Simulation summary

We ran SG4 on neutral antisite Rh on the Ni sublattice in orthorhombic Rh₃Ni in Pmmm (cell size N_atoms = 32) and found that its mean density of states in a window of roughly ±0.4 eV centred on EF is 1.552 states/eV per atom.
We ran DFT-r2SCAN on tetragonal ordered Ta₀.₅Nb₀.₅Mo in P4/mmm and found that its mean density of states in a window of roughly ±0.4 eV centred on EF is 0.677 states/eV per atom.